First-principles data

formula; space group; method; result
LiZnVO4 (lithium zinc vanadium oxide); No. 74; r2SCAN shifted to the HSE06 gap; "na(589 nm) 2.19; refractive index for 589 nm light polarised parallel to the b-axis 2.17; index of refraction along c at a wavelength of 589 nm 2.17"
VWCoIr intermetallic; No. 47; DFT-r2SCAN; DOS(EF) 0.75 per eV per atom